Simulation summary

r2SCAN with HSE06 band edges run on HZO [Cmmm, No. 65], B at an interstitial site (remark: a lower state may be missing; the host's gap may be too narrow) finished: trap level Et − Ev (+3/−3) = 4.46 eV, trap depth Ec − Et (+3/−3) = 0.83 eV
DFT-HSE06 run on alpha-Ga2O3 [R-3c], Cr on Ga's site (remark: less sure for a partly filled d or f shell; the host's gap may be too narrow; this method missed its lab check) finished: trap level Et − Ev (+3/+2) = 0.34 eV, trap depth Ec − Et (+3/+2) = 4.29 eV, trap level Et − Ev (+2/+1) = 0.72 eV, trap depth Ec − Et (+2/+1) = 3.91 eV, trap level Et − Ev (+1/0) = 1.44 eV, donor ionization energy (+1/0) = 3.19 eV
DFT-r2SCAN run on baddeleyite-type hafnium dioxide, Rh at an interstitial site, spin-polarized, total moment 1 μB at charge state +2 and 0 μB at charge state +1 (remark: this method missed its lab check) finished: trap level Et − Ev (+2/+1) = 1.53 eV, trap depth Ec − Et (+2/+1) = 3.05 eV
DFT-HSE06 run on β-silicon nitride, P substituting for N, at the N site with 3 Si neighbors (average distance 1.73 Å), spin moment 0 μB in the +2 charge state and 1 μB in the +1 charge state (remark: one charge is never the lowest (negative U)) finished: trap level Et − Ev (+2/+1) = 1.65 eV, trap depth Ec − Et (+2/+1) = 4.11 eV
DFT-r2SCAN run on gallium(III) nitride, Au substituting for Ga, spin-polarized, total moment 1 μB at charge state -1 and 0 μB at charge state -2 (remark: this method missed its lab check) finished: trap level Et − Ev (−1/−2) = 1.79 eV, trap depth Ec − Et (−1/−2) = 0.57 eV
r2SCAN+rVV10 with HSE06 band edges run on gamma-InSe [R3m], interstitial N (remark: a lower state may be missing) finished: acceptor ionization energy (0/−1) = 0.30 eV, trap depth Ec − Et (0/−1) = 0.86 eV
DD-r2SCAN run on 4H-SiC [P63mc], F on C's site, on the quasi-cubic site of C, net spin 0 μB at charge +1 and 1 μB at charge 0 finished: trap level Et − Ev (+1/0) = 2.98 eV, donor ionization energy (+1/0) = 0.52 eV
DFT-HSE06 run on 2H-tungsten disulphide, Ta at an interstitial site (remark: a lower state may be missing; spin-orbit coupling matters here, and is left out; less sure for a partly filled d or f shell; a charge may not be stable; this method missed its lab check) finished: acceptor ionization energy (0/−1) = 1.52 eV, trap depth Ec − Et (0/−1) = 0.07 eV
G₀W₀@r2SCAN + r2SCAN relaxation energies run on alpha-AlF3 [R-3c], As on F's site (remark: the host's gap may be too narrow; not converged with the cell's size; not checked against measurements) finished: trap level Et − Ev (+1/0) = 7.33 eV, acceptor ionization energy (0/−1) = 9.30 eV, trap level Et − Ev (−1/−2) = 11.42 eV
DFT-HSE06 run on MgO [Fm-3m], Al on Mg's site next to interstitial H, in its lowest form at each charge (remark: the pair may not be bound; not checked against measurements) finished: trap level Et − Ev (+2/0) = 4.33 eV, pressure derivative of the (+2/0) level position above the valence-band maximum = 12 meV/GPa, d[EC − ε(+2/0)]/dP = 52 meV/GPa
DD-r2SCAN run on alpha-Al2O3 [R-3c], F on O's site next to interstitial H, in its lowest form at each charge (remark: not checked against measurements) finished: trap level Et − Ev (0/−2) = 9.10 eV, pressure derivative of the (0/-2) level position above the valence-band maximum = 28 meV/GPa, d[EC − ε(0/-2)]/dP = 22 meV/GPa
DFT-r2SCAN run on silicon, In at a substitutional site next to B at a substitutional site, spin-polarized, total moment 1 μB at charge state -1 and 0 μB at charge state -2 (remark: the pair isn't bound at some charges; this method missed its lab check) finished: trap level Et − Ev (−1/−2) = 0.46 eV, trap depth Ec − Et (−1/−2) = 0.31 eV
DFT-HSE06 run on S-substitutional Ge in freestanding ML 1T-SnS₂ (remark: such values missed their lab check) finished: trap level Et − Ev (−1/−2) = 2.63 eV, trap depth Ec − Et (−1/−2) = -0.10 eV, (-1/-2) transition level referenced to vacuum = -4.81 eV
DD-r2SCAN run on α-quartz SiO2 [P3221], interstitial B, in its lowest form at each charge (remark: not checked against measurements) finished: trap level Et − Ev (+1/−1) = 6.57 eV, pressure derivative of the (+1/-1) level position above the valence-band maximum = 27 meV/GPa, d[EC − ε(+1/-1)]/dP = 102 meV/GPa
r2SCAN+rVV10 run on Nb on W's site beside N on Se's site in free-standing monolayer 2H-WSe2 (remark: such values missed their lab check) finished: acceptor ionization energy (0/−1) = 0.69 eV, trap depth Ec − Et (0/−1) = 1.01 eV, (0/-1) transition level referenced to vacuum = -4.66 eV, trap level Et − Ev (−1/−2) = 1.66 eV, trap depth Ec − Et (−1/−2) = 0.04 eV, (-1/-2) transition level referenced to vacuum = -3.68 eV
DD-r2SCAN run on IGZO [P2/m, No. 10], vacancy on the In sublattice, ordered cations, ground-state configuration in each charge state (remark: a doubtful state; not checked against measurements) finished: trap level Et − Ev (0/−2) = 1.73 eV, pressure derivative of the (0/-2) level position above the valence-band maximum = -14 meV/GPa, d[EC − ε(0/-2)]/dP = 37 meV/GPa
r2SCAN+rVV10 + spin-orbit coupling run on free-standing h-BN monolayer with an Cr adatom (remark: the electrons may not be bound; such values missed their lab check) finished: acceptor ionization energy (0/−1) = 5.26 eV, (0/-1) transition level referenced to vacuum = -0.78 eV
DD-RSH-CAM run on GeSi₃ [P-4m2, No. 115], Y substituting for Ge, atomically ordered alloy (remark: may be too deep; this method missed its lab check) finished: acceptor ionization energy (0/−1) = 0.25 eV, trap depth Ec − Et (0/−1) = 0.64 eV
DD-RSH-CAM run on cubic yttrium(III) oxide, H substituting for O (remark: the carriers may be the host's own; the host's gap may be too wide; this method missed its lab check) finished: trap level Et − Ev (+1/−1) = 5.97 eV, trap depth Ec − Et (+1/−1) = 1.11 eV
DFT-HSE06 run on gallium(III) arsenide, N at an interstitial site (remark: a lower state may be missing; spin-orbit coupling matters here, and is left out; this method missed its lab check) finished: acceptor ionization energy (0/−1) = 0.83 eV, trap depth Ec − Et (0/−1) = 0.53 eV
DFT-r2SCAN run on c-indium sesquioxide, O interstitial next to Ti substituting for In, lowest-energy structure taken separately for each charge (remark: one charge would lose its carrier to a band; not checked against measurements) finished: trap level Et − Ev (+2/+1) = -0.19 eV, pressure derivative of the (+2/+1) level position above the valence-band maximum = -20 meV/GPa, d[EC − ε(+2/+1)]/dP = 54 meV/GPa
DD-RSH-CAM run on hexagonal cadmium(II) sulfide, O substituting for S (remark: a charge may not be stable) finished: trap level Et − Ev (+2/0) = 0.24 eV, trap depth Ec − Et (+2/0) = 2.57 eV
r2SCAN+rVV10 + spin-orbit coupling run on Au on Se's site in free-standing monolayer 2H-MoSe2 (remark: such values missed their lab check) finished: trap level Et − Ev (+1/0) = 0.43 eV, donor ionization energy (+1/0) = 1.03 eV, (+1/0) transition level referenced to vacuum = -5.05 eV, acceptor ionization energy (0/−1) = 1.27 eV, trap depth Ec − Et (0/−1) = 0.20 eV, (0/-1) transition level referenced to vacuum = -4.21 eV
DD-RSH-CAM run on polar orthorhombic zirconium oxide, Pt substituting for Zr (remark: spin-orbit coupling matters here, and is left out; less sure for a partly filled d or f shell) finished: trap level Et − Ev (+1/0) = 1.82 eV, donor ionization energy (+1/0) = 4.64 eV, trap level Et − Ev (−2/−4) = 4.63 eV, trap depth Ec − Et (−2/−4) = 1.84 eV
r2SCAN with HSE06 band edges + a hydrogenic model with r2SCAN's band mass run on wurtzite ZnO [P63mc], Sn on Zn's site (remark: the host's gap may be too narrow) finished: trap level Et − Ev (+2/+1) = 2.41 eV, trap depth Ec − Et (+2/+1) = 0.13 eV
DFT-HSE06 run on tetragonal lead titanium oxide, Ru substituting for Pb (remark: less sure for a partly filled d or f shell; the host's gap is unsure) finished: trap level Et − Ev (−1/−2) = 2.34 eV, trap depth Ec − Et (−1/−2) = 0.81 eV
rev-vdW-DF2 run on Mg_Mo in free-standing monolayer 2H-MoS₂ (remark: such values missed their lab check) finished: trap level Et − Ev (−1/−2) = 1.86 eV, trap depth Ec − Et (−1/−2) = -0.13 eV, (-1/-2) transition level referenced to vacuum = -4.30 eV
DD-r2SCAN run on wurtzite AlN [P63mc], Ge on Al's site next to Si on Al's site, in its lowest form at each charge (remark: the pair may not be bound; its two charges lie on unlike sites or axes; not checked against measurements) finished: trap level Et − Ev (+2/0) = 4.70 eV, pressure derivative of the (+2/0) level position above the valence-band maximum = 22 meV/GPa, d[EC − ε(+2/0)]/dP = 21 meV/GPa
r2SCAN with HSE06 band edges run on ScAl₇N₈ [Cm, No. 8], Zr substituting for Al, atomically ordered alloy, substitution at the 2a Wyckoff site, 4 neighbouring N atoms, average site–N distance 1.91 Å (remark: less sure for a partly filled d or f shell; the host's gap may be too narrow; this method missed its lab check) finished: trap level Et − Ev (+1/0) = 4.31 eV, donor ionization energy (+1/0) = 1.03 eV, acceptor ionization energy (0/−1) = 4.83 eV, trap depth Ec − Et (0/−1) = 0.52 eV
HSE06 on r2SCAN geometries run on Cu_i in amorphous Y₂Si₂O₇, cell average, taking the minimum-energy configuration from each cell (remark: not checked against measurements; a learned potential made the glass) finished: trap level Et − Ev (+2/+1) = 2.38 eV, trap level Et − Ev (+1/−1) = 4.44 eV
DFT-HSE06 run on an adatom of Au on free-standing monolayer 1T-HfSe2 (remark: such values missed their lab check) finished: trap level Et − Ev (+1/0) = 1.11 eV, donor ionization energy (+1/0) = 0.25 eV, (+1/0) transition level referenced to vacuum = -5.03 eV
DD-RSH-CAM run on WO3 [P21/c], Nb on W's site (remark: less sure for a partly filled d or f shell; this method missed its lab check) finished: trap level Et − Ev (+3/+2) = 1.18 eV, trap depth Ec − Et (+3/+2) = 2.71 eV